1. AgNi2Cu3 [P6/mmm]: AM05 energy of formation 0.22 eV per atom